First-principles data

crystal; space group; case; functional; remark; formation energy per atom [eV per atom]
Sn3RhCa3; No. 12; -; HSE; doubtful: it includes the strain energy of another functional's geometry; -0.73
PtRh2V; No. 40; -; MS1; doubtful: it includes the strain energy of another functional's geometry; -0.52
AlSc3Se4Te2; No. 5; -; GGA-PBEsol; -; -1.27
Ga2Ni12WTa; No. 139; -; r²SCAN; -; -0.26
ordered Sn0.8Ge0.2Se2; No. 12; isolated sheet, 1 ML; r2SCAN+D3(BJ); -; -0.30
CuAu8Ge2; No. 12; -; PET-OMat-S (machine-learned potential); -; 0.03
Y8C2Bi3Sb; No. 38; -; GGA-PBEsol; -; -0.77
Ag5Sc4Mg; No. 123; -; PET-OMat-S (machine-learned potential); -; -0.28